First-principles data

crystal & space group & case & theory & remark & result \\
\hline
ordered Ni2Sn0.5Ge0.5(100) surface & P21/m & slab: large & DFT (r2SCAN) & - & energy of hydrogen adsorption with the regularized-restored SCAN (r²SCAN) functional -0.25 eV; energy of chlorine adsorption with the regularized-restored SCAN (r²SCAN) functional -1.15 eV; E_ads(H) − E_ads(Cl) (r2SCAN) 0.90 eV \\
YSb3S4Br4 & Pm & - & DFT (r2SCAN) & - & crystal density 4.46 g/cm3; energy relative to the most stable decomposition products 41 meV per atom; cohesive energy per atom 3.33 eV atom⁻¹ \\
ScHfN & P3m1 & - & DFT (r2SCAN) & - & volume 15.7 Å³/atom \\
Nb3I6F(130) surface & Cmce & - & r²SCAN+rVV10 & - & specific surface energy 0.18 J/m2 \\
C3H3O3N3 & C2/c & - & hybrid DFT (HSE06) & - & computed lowest direct bandgap 6.55 eV \\
Li10PbHg5Sn4Te20 & I-4 & - & r²SCAN+rVV10 & - & computed bandgap 0.63 eV \\
NaCaMnV2(PO4)3 & C2/c & - & r²SCANh & - & largest atom-resolved magnetic moment 4.27 μB; saturation magnetisation μ_0M_s 0.00 T; magnetic energy difference ΔE = E_other − EFM (lowest-energy other order) -52 meV per magnetic atom \\
RbNaGe2O5(101) surface & Pna21 & - & DFT (r2SCAN) & - & specific surface energy 0.66 J/m2 \\
Ag2Ge13O24 & P21/c & - & DFT (r2SCAN) & - & enthalpy of formation -1.64 eV atom⁻¹ \\
Co3NiPt4 & P4mm & - & DFT (r2SCAN) & - & enthalpy of formation -0.09 eV atom⁻¹ \\
Na2Lu4Si8PN17 & P1 & - & DD-r²SCANH with spin-orbit coupling & - & computed bandgap 4.55 eV \\
Pd6CuTe & C2/m & - & DFT (r2SCAN) & - & volume 15.4 Å³/atom \\
CsLi2AlO3 & Ama2 & - & DFT (r2SCAN) & - & enthalpy of formation -2.37 eV atom⁻¹ \\
KScTeS & R3m & - & r²SCAN+rVV10 & - & crystal density 3.74 g/cm3; cohesive energy per atom 4.39 eV atom⁻¹ \\
Cd31CmPTe23S8 & Cm & - & DFT (r2SCAN) & the magnetic order is undecided & largest atom-resolved magnetic moment 6.69 μB; saturation magnetisation μ_0M_s 0.04 T; magnetic energy difference ΔE = E_other − EFM (lowest-energy other order) 0.0 meV per magnetic atom \\
Sr(NO3)2(102) surface & P21/c & - & r²SCAN+rVV10 & - & specific surface energy 0.28 J/m2 \\